- IrRhCo6 (P-6m2, No. 187): DFT (r2SCAN) avg. Im ε_inter for λ from 800 to 2500 nm 39
- Ag5PSe6 (C2/m, No. 12): DFT (r2SCAN) avg. Im ε_inter for λ from 800 to 2500 nm 32
- AuSr3Ba (Pm-3m, No. 221): DFT (r2SCAN) avg. Im ε_inter for λ from 800 to 2500 nm 27
- Ag3TeS3 (P2_1/m, No. 11): DFT (r2SCAN) avg. Im ε_inter for λ from 800 to 2500 nm 6.4
- Pt2CaSi3 (C2/m, No. 12): DFT (r2SCAN) avg. Im ε_inter for λ from 800 to 2500 nm 31
- Sn4Zn3AgCa2 (P-4m2, No. 115): DFT (r2SCAN) avg. Im ε_inter for λ from 800 to 2500 nm 20
- Au5Pd6Te (Immm, No. 71): DFT (r2SCAN) avg. Im ε_inter for λ from 800 to 2500 nm 44
- Au3InSn2 (I4/mmm): DFT (r2SCAN) avg. Im ε_inter for λ from 800 to 2500 nm 31
- Al2GaY (Cmcm, No. 63): DFT (r2SCAN) avg. Im ε_inter for λ from 800 to 2500 nm 32
- Al2MnV3 (P4mm, No. 99): DFT (r2SCAN) avg. Im ε_inter for λ from 800 to 2500 nm 20
- MgSc2GeC (P4/mmm, No. 123): DFT (r2SCAN) avg. Im ε_inter for λ from 800 to 2500 nm 15
- ScSb2 (Pnma, No. 62): DFT (r2SCAN) avg. Im ε_inter for λ from 800 to 2500 nm 29
- AuPd3Ti2 (P4mm, No. 99): DFT (r2SCAN) avg. Im ε_inter for λ from 800 to 2500 nm 18
- GaZnV2 (P4/mmm, No. 123): DFT (r2SCAN) avg. Im ε_inter for λ from 800 to 2500 nm 14
- ZrCaSb2 (R3m, No. 160): r2SCAN+rVV10 avg. Im ε_inter for λ from 800 to 2500 nm 17
- AlZn2Pt8 (C2/m, No. 12): DFT (r2SCAN) avg. Im ε_inter for λ from 800 to 2500 nm 55
- SrCa3GeSi3 (Pmm2): DFT (r2SCAN) avg. Im ε_inter for λ from 800 to 2500 nm 7.8
- BeLaGe2 (Cmcm, No. 63): DFT (r2SCAN) avg. Im ε_inter for λ from 800 to 2500 nm 33
- La2NiIr2 (Immm): DFT (r2SCAN) avg. Im ε_inter for λ from 800 to 2500 nm 37
- Ir2RhTa (P4/mmm, No. 123): DFT (r2SCAN) avg. Im ε_inter for λ from 800 to 2500 nm 26
- Cu4Sc3Ge2Si2 (Immm, No. 71): DFT (r2SCAN) avg. Im ε_inter for λ from 800 to 2500 nm 22
- InPtZr2 (P4/mmm, No. 123): DFT (r2SCAN) avg. Im ε_inter for λ from 800 to 2500 nm 36
- HfCrN (P4/nmm, No. 129): DFT (r2SCAN) avg. Im ε_inter for λ from 800 to 2500 nm 23
- Pt2Rh2W (C2/m, No. 12): DFT (r2SCAN) avg. Im ε_inter for λ from 800 to 2500 nm 65
- Rh6WV (P-6m2, No. 187): DFT (r2SCAN) avg. Im ε_inter for λ from 800 to 2500 nm 43
- ZnPd6Sb2 (P-62m, No. 189): DFT (r2SCAN) avg. Im ε_inter for λ from 800 to 2500 nm 31
- InTa3C2 (P6_3/mmc, No. 194): DFT (r2SCAN) avg. Im ε_inter for λ from 800 to 2500 nm 33
- ZnCu3La2Ge4 (P-4m2, No. 115): DFT (r2SCAN) avg. Im ε_inter for λ from 800 to 2500 nm 30
- Au4Pt3Ca2 (Fmmm, No. 69): DFT (r2SCAN) avg. Im ε_inter for λ from 800 to 2500 nm 40
- Sn2GaGe (I-42d, No. 122): DFT (r2SCAN) avg. Im ε_inter for λ from 800 to 2500 nm 12
- Ir3Ti2Zr (P4/mmm, No. 123): DFT (r2SCAN) avg. Im ε_inter for λ from 800 to 2500 nm 40
- RhPd3Zn4 (Pmmm): DFT (r2SCAN) avg. Im ε_inter for λ from 800 to 2500 nm 22